Computed values

Ca2MgCu4 (I4/mcm), Cd substituting for Mg, 1 in 4 by AM05 (remark: doubtful: it includes the strain energy of another functional's geometry) → substitution energy 0.10 eV
Ba$_3$Hf$_2$ZrO$_9$ (P-3m1, trigonal), S substitutional on O (next to 1 Hf and 1 Zr), 1/18 substitution by HSE06 (remark: doubtful: it includes the strain energy of another functional's geometry) → substitution energy 3.56 eV
RhSnS (P-1, triclinic), Sb substitutional on S, 1/12 substitution by HSE06 (remark: doubtful: it includes the strain energy of another functional's geometry) → substitution energy 1.13 eV
CaGa$_2$As$_2$O$_7$ (R32, rhombohedral), N substitutional on O (2-fold site), 1/21 substitution by r2SCAN → substitution energy 4.70 eV
SnPtS3Te (Cm), P substituting for Te (site 1 of 2), 1 in 4 by rVV10 → substitution energy 0.66 eV
stannite Cu2ZnGeS4 (I-42m), B replacing Cu, substitution level 1/8 by PET-OMat-S (machine-learned potential) → substitution energy 2.51 eV
Au$_2$AgAlTe$_4$ (I-42m, tetragonal), Bi substitutional on Au, 1/8 substitution by r2SCAN → substitution energy -0.15 eV
In$_3$S$_4$ (I4$_1$/amd, tetragonal), Ga substitutional on In (6-fold site), 1/12 substitution by HSE06 → substitution energy 0.07 eV